Simulation summary

According to r2SCAN+rVV10, a surface Al atom (bonded to 3 N, and to C of the adsorbate; 0.1 Å below the adsorbate-free surface's top heavy atom) beside reacted SiMe3Cl (split into C3H9Si (on Al and N) and Cl (on Al)) on bare AlN(10-10) (coverage 1.08 per nm²) (remark: other products may be lower) has an Al-N bond length (min) of 1.75 angstrom, a maximum bond distance r_max(Al–N) of 1.86 angstrom and a r(Al_surf–C_ads) of 2.26 angstrom.